{"compound": "InAl3N4", "space_group": "Cm, monoclinic", "system": "at 300 K", "method": "r²SCAN", "third-order force as a percentage of the second-order force for classical thermal displacements": 13, "100 × τ_4ph⁻¹/τ_total⁻¹ for heat-carrying modes": 3, "percentage contribution of tunneling to thermal conductivity": 0.00}
{"compound": "AlTaO4 (aluminum orthotantalate)", "space_group": "Pbcn, orthorhombic", "system": "at 300 K", "method": "r²SCAN", "third-order force as a percentage of the second-order force for classical thermal displacements": 13, "100 × τ_4ph⁻¹/τ_total⁻¹ for heat-carrying modes": 4, "percentage contribution of tunneling to thermal conductivity": 6}
{"compound": "LiMoO2", "space_group": "R-3m, rhombohedral", "system": "at 600 K", "method": "r2SCAN+U", "third-order force as a percentage of the second-order force for classical thermal displacements": 25, "100 × τ_4ph⁻¹/τ_total⁻¹ for heat-carrying modes": 16, "percentage contribution of tunneling to thermal conductivity": 13}
{"compound": "NaLaCoWO6", "space_group": "P21, monoclinic", "system": "at 600 K", "method": "r2SCAN+U", "third-order force as a percentage of the second-order force for classical thermal displacements": 22, "100 × τ_4ph⁻¹/τ_total⁻¹ for heat-carrying modes": 11, "percentage contribution of tunneling to thermal conductivity": 36}
{"compound": "Sr2GeO4 (strontium orthogermanate)", "space_group": "Pna21, orthorhombic", "system": "at 300 K", "method": "r²SCAN", "third-order force as a percentage of the second-order force for classical thermal displacements": 17, "100 × τ_4ph⁻¹/τ_total⁻¹ for heat-carrying modes": 12, "percentage contribution of tunneling to thermal conductivity": 41}
{"compound": "Ba2HfSnO6", "space_group": "Fm-3m, cubic", "system": "at 300 K", "method": "r²SCAN", "third-order force as a percentage of the second-order force for classical thermal displacements": 14, "100 × τ_4ph⁻¹/τ_total⁻¹ for heat-carrying modes": 11, "percentage contribution of tunneling to thermal conductivity": 4}
{"compound": "Al (aluminium)", "system": "at 600 K", "method": "r²SCAN", "third-order force as a percentage of the second-order force for classical thermal displacements": 28, "100 × τ_4ph⁻¹/τ_total⁻¹ for heat-carrying modes": 30, "percentage contribution of tunneling to thermal conductivity": 1}
{"compound": "Ca3MgMnO6", "space_group": "R-3c, rhombohedral", "system": "at 600 K", "method": "r2SCAN+U", "third-order force as a percentage of the second-order force for classical thermal displacements": 19, "100 × τ_4ph⁻¹/τ_total⁻¹ for heat-carrying modes": 12, "percentage contribution of tunneling to thermal conductivity": 24}
{"compound": "Zn2NiSeO6", "space_group": "C2/c", "system": "at 600 K", "method": "r2SCAN+U", "third-order force as a percentage of the second-order force for classical thermal displacements": 20, "100 × τ_4ph⁻¹/τ_total⁻¹ for heat-carrying modes": 10, "percentage contribution of tunneling to thermal conductivity": 10}
{"compound": "Sr4NiO6", "space_group": "R-3c", "system": "at 300 K", "method": "r2SCAN+U", "third-order force as a percentage of the second-order force for classical thermal displacements": 15, "100 × τ_4ph⁻¹/τ_total⁻¹ for heat-carrying modes": 4, "percentage contribution of tunneling to thermal conductivity": 9}
{"compound": "BiFeIn2O6", "space_group": "R3, rhombohedral", "system": "at 300 K", "method": "r2SCAN+U", "third-order force as a percentage of the second-order force for classical thermal displacements": 17, "100 × τ_4ph⁻¹/τ_total⁻¹ for heat-carrying modes": 5, "percentage contribution of tunneling to thermal conductivity": 11}
{"compound": "AsSBr", "space_group": "P21/c", "system": "at 300 K", "method": "r2SCAN+rVV10", "third-order force as a percentage of the second-order force for classical thermal displacements": 16, "100 × τ_4ph⁻¹/τ_total⁻¹ for heat-carrying modes": 12, "percentage contribution of tunneling to thermal conductivity": 7}
{"compound": "K2ZnTe2", "space_group": "Ibam, orthorhombic", "system": "at 300 K", "method": "r2SCAN+rVV10", "third-order force as a percentage of the second-order force for classical thermal displacements": 28, "100 × τ_4ph⁻¹/τ_total⁻¹ for heat-carrying modes": 9, "percentage contribution of tunneling to thermal conductivity": 8}
{"compound": "MgZn3(CO3)4", "space_group": "R-3, rhombohedral", "system": "at 300 K", "method": "r²SCAN", "third-order force as a percentage of the second-order force for classical thermal displacements": 12, "100 × τ_4ph⁻¹/τ_total⁻¹ for heat-carrying modes": 7, "percentage contribution of tunneling to thermal conductivity": 11}
{"compound": "SrScIrO6", "space_group": "P312, trigonal", "system": "at 300 K", "method": "r²SCAN", "third-order force as a percentage of the second-order force for classical thermal displacements": 17, "100 × τ_4ph⁻¹/τ_total⁻¹ for heat-carrying modes": 6, "percentage contribution of tunneling to thermal conductivity": 6}
{"compound": "BaP", "space_group": "P-62m, hexagonal", "system": "at 300 K", "method": "r2SCAN+rVV10", "third-order force as a percentage of the second-order force for classical thermal displacements": 23, "100 × τ_4ph⁻¹/τ_total⁻¹ for heat-carrying modes": 5, "percentage contribution of tunneling to thermal conductivity": 5}